- Pb₃HfZr₂O₉ [P3m1], tin substituting for lead (Sn_{Pb}) (site 3 of 3), substituted fraction x = 1/9: DFT-r2SCAN ΔE_sub 0.29 eV
- Na₃InCl₆ [R3], mercury substituting for sodium (Hg_{Na}) (site 3 of 3), substituted fraction x = 1/9: DFT-r2SCAN ΔE_sub 3.96 eV
- CuF3, O substituting for F in a sheet, 1 in 24: r²SCAN+D4 ΔE_sub 2.71 eV
- RhSi₃As₂ [P1], palladium substituting for rhodium (Pd_{Rh}) (site 2 of 2), substituted fraction x = 1/6: DFT-PBEsol ΔE_sub 0.92 eV
- Zr₃Mo₃N₄ [R32], titanium substituting for zirconium (Ti_{Zr}), substituted fraction x = 1/12: DFT-r2SCAN ΔE_sub -0.05 eV
- SrCa₇ [Fm3̄m], barium substituting for strontium (Ba_{Sr}), substituted fraction x = 1/4: r²SCAN-L (remark: doubtful: it includes the strain energy of another functional's geometry) ΔE_sub 0.16 eV
- delafossite PdCoO2 [R-3m], Ru substituting for Pd, 1 in 7: rev-vdW-DF2 (remark: doubtful: it includes the strain energy of another functional's geometry) ΔE_sub 0.96 eV
- Ru₅Rh₂Al₇ [P2/m], copper substituting for rhodium (Cu_{Rh}), substituted fraction x = 1/4: r²SCAN+rVV10 (remark: doubtful: it includes the strain energy of another functional's geometry) ΔE_sub 1.17 eV